DFT results

a shorted capacitor of polar (Pca21) Hf0.5Zr0.5O2 (001) between Ti-ended TiN(111) electrodes (8 cation planes thick, ordered alloy, rock-salt TiN strained to fit the film, abrupt single-domain model, polarization counted from cubic fluorite, with V in place of all the outermost cations and 1/2 O added for each outermost cation at its top interface, polarized toward the top interface) was studied in LDA on r2SCAN+rVV10 geometries (remark: not checked against measurements; sensitive to spin), where its out-of-plane internal field E_int in the film (positive if parallel to the polarization) equals 4.6 MV/cm.